Computed values

Within DFT-PBEsol, TaTiLuO₆ (space group P-31c, #163) is found to have a volume of 12.0 Å³/atom.
Within HSE06+D3, C₂HgN₂Se₂ (space group P2₁/c, #14) (-3% uniaxial strain along [010], other dimensions held) is found to have a theoretical band gap of 3.18 eV.
elpasolite YbNaCs₂Cl₆ was studied in mBEEF, where its volume equals 31.0 Å³/atom.
CuUP₂ (space group I4/mmm, #139) (+3% biaxial strain in the (001) plane) was studied in DFT-PBEsol, where its density of states within about 0.2 eV of the Fermi level equals 1.464 states/eV per atom, its spin polarisation near the Fermi level equals 66.35 %, its largest spin moment on one atom equals 1.260 μB, its energy relative to the unstrained cell equals 13.98 meV/atom and its mean in-plane stress, positive in tension equals 4.567 GPa.
BrI (space group P6₃/mmc, #194) was studied in rev-vdW-DF2, where its energy of formation equals -0.01 eV/atom. In the lab, BrI (Cmc21) shows a formation enthalpy of -10.5 kJ/mol, or -0.0544 eV/atom (298 K).
Within HSE06+D3, C9H4ClN3S2 (space group P21/c) is found to have a mean distance from the Cl site to its first shell of neighbours of 1.704 Å.
In₄NaI₅ (space group R-3m, #166) was studied in PBEsol0, where its theoretical band gap equals 2.24 eV.
Hf2Ni4ZnGa (space group P-3m1) was studied in PET-OMat-S (machine-learned potential), where its volume equals 14.4 Å³/atom.